Calculated properties

amorphous Ga-Zn oxide (Ga:Zn = 1:1), Ga atom (with a share of the trapped electrons; neighbours O at 1.91, 1.92 and 2.05 Å; nearest metal Zn at 2.42 Å; 4.29 Å from the defect) at interstitial H (charge -1; as a hydroxyl; nearest metals Zn at 2.4 Å, Zn at 2.5 Å, Ga at 2.6 Å, Ga at 2.7 Å and Zn at 2.7 Å) by r2SCAN ΔSCF (remark: not checked against measurements; a learned potential made the glass; metals trap two of the electrons; includes a lasting rearrangement of the glass; without the cell's charged background, about 0.2 eV higher per unit of positive charge) → Ga 2p binding energy relative to the average for gallium in the defect-free film -0.57 eV
amorphous InGaZnO4 of low density (5.24 g/cm³), metal atom (of those within 4 Å) whose 1s level changes most at an O vacancy (charge +2) by r2SCAN ΔSCF (remark: not checked against measurements; a learned potential made the glass; without the cell's charged background, about 0.2 eV higher per unit of positive charge; some sites include a lasting rearrangement of the glass) → Ga 2p core-level shift (CLS) averaged over 8 Ga sites and referenced to the mean Ga binding energy in the defect-free film 0.50 eV, Ga 2p CLS (min. of 8 Ga sites, site BE minus average Ga BE in the defect-free film) -0.56 eV, Ga 2p core-level binding energy shift relative to the Ga average in the defect-free film (maximum over 8 sites where the atom is Ga) 1.62 eV